DFT results

[LDA] Ni3Ag3Sn2 (space group Pmm2): density of electronic states g(E) within roughly 0.2 eV on either side of the Fermi level = 0.614 states/eV per atom
[PBEsol] CoNiGe2 (space group Pmn21), on the lattice of CoNiSi2: density of electronic states g(E) within roughly 0.2 eV on either side of the Fermi level = 0.357 states/eV per atom
[PBEsol] Zr2CrB2 (space group P4/mbm) (remark: not the ground state): density of electronic states g(E) within roughly 0.2 eV on either side of the Fermi level = 0.727 states/eV per atom, electron spin polarization in an energy window around EF = -43.60 %, largest local magnetic moment (spin contribution) = 0.894 μ_B
[PBE+D3(BJ)] ScB3N4 (space group P-6m2): density of electronic states g(E) within roughly 0.2 eV on either side of the Fermi level = 0.129 states/eV per atom
[WC] TaAg3 (space group Pm-3m): density of electronic states g(E) within roughly 0.2 eV on either side of the Fermi level = 1.851 states/eV per atom, average Fermi velocity = 2.178 10⁵ m/s
[WC] TaVRu2 (space group P4/mmm), -2.25% (001) biaxial strain, out-of-plane dimension fixed: density of electronic states g(E) within roughly 0.2 eV on either side of the Fermi level = 0.870 states/eV per atom, average Fermi velocity = 3.896 10⁵ m/s
[PBE] ordered Si0.5Ge0.5 (space group P6_3/mmc): density of electronic states g(E) within roughly 0.2 eV on either side of the Fermi level = 0.371 states/eV per atom, Voigt–Reuss–Hill shear modulus = 26.68 GPa, polycrystalline Young's modulus (Hill) = 71.21 GPa, energy difference ΔE with respect to the Pmma phase = 331.7 meV/atom, ν (Hill average) = 0.334, polycrystalline longitudinal elastic wave velocity vl = 4.849 km s⁻¹
[PBE] MoCu (space group P-6m2): density of electronic states g(E) within roughly 0.2 eV on either side of the Fermi level = 0.709 states/eV per atom, average Fermi velocity = 5.762 10⁵ m/s
[rSCAN] NiAs-type NiTe: density of electronic states g(E) within roughly 0.2 eV on either side of the Fermi level = 0.606 states/eV per atom, average Fermi velocity = 4.905 10⁵ m/s
[PBE+D3(BJ)] VMoS3Se (space group P3m1), in the unit cell of NbMoS3Se: density of electronic states g(E) within roughly 0.2 eV on either side of the Fermi level = 0.222 states/eV per atom, electron spin polarization in an energy window around EF = -45.67 %, largest local magnetic moment (spin contribution) = 0.775 μ_B
[revPBE] rock-salt YS (space group Fm-3m), in the unit cell of ErS: density of electronic states g(E) within roughly 0.2 eV on either side of the Fermi level = 0.460 states/eV per atom, average Fermi velocity = 8.691 10⁵ m/s
[r2SCAN] ScAlTe2H2 (space group Pmm2), at 16 GPa: density of electronic states g(E) within roughly 0.2 eV on either side of the Fermi level = 0.171 states/eV per atom